Calculations on Cu3GeO5 [P-1] with HSE yield a calculated E_g^dir of 3.55 eV and a ρ of 5.75 g/cm3. Calculations on HgZnSe2 [I-42d] with HSE yield a calculated E_g^dir of 0.96 eV and a calculated band gap with SOC of 0.84 eV. Calculations on CuNi2O4 [P-1] with r2SCAN+U+rVV10 yield a calculated E_g^dir of 0.66 eV. Calculations on Cs2KScF6 [Fm-3m] with HSE yield a calculated E_g^dir of 9.17 eV. Calculations on BeO [Pa-3] with HSE yield a calculated E_g^dir of 7.54 eV. Measurements on BeO (wurtzite, P63mc) find a band gap of 10.5 eV (approximate value). Calculations on Sn2SiO4 [C2] with r2SCAN+rVV10 yield a calculated E_g^dir of 1.95 eV. With r2SCAN+rVV10, we obtain for LaYNiS5 [P21/m] a calculated E_g^dir of 0.20 eV. Calculations on Li2CdGe [F-43m] with HSEsol yield a calculated E_g^dir of 0.32 eV, a ρ of 5.09 g/cm3 and a signed distance to the hull of all other phases (positive above) of -26 meV per atom. Calculations on AlNbO4 [Pbcn] with r²SCAN yield a calculated E_g^dir of 3.31 eV. With r2SCAN+rVV10, we obtain for Cr2RuS5 [P-1] a calculated E_g^dir of 0.35 eV. Calculations on BiP2O6F [P-1] with r2SCAN+rVV10 yield a calculated E_g^dir of 5.23 eV. Calculations on AuI [P42/ncm] with r2SCANh yield a calculated E_g^dir of 2.97 eV, a calculated band gap with SOC of 2.55 eV, a ρ of 7.65 g/cm3 and a signed distance to the hull of all other phases (positive above) of -65 meV per atom. In experiments on it, the density is 8.25 g/cm³ (tetragonal).